Simulation summary

[PET-OMat-S (machine-learned potential)] Hg3Zn2Se2Te3 (space group Imm2): enthalpy of formation = -0.3 eV atom⁻¹
[rVV10] InSbSe4 (space group C2/m): enthalpy of formation = -0.2 eV atom⁻¹
[TPSS] K₆AsBi (space group P-6m2, #187) (remark: doubtful: it includes the strain energy of another functional's geometry): enthalpy of formation = -0.4 eV atom⁻¹
[PBEsol] HfCoPdIn (space group P-43m, #215): enthalpy of formation = -0.5 eV atom⁻¹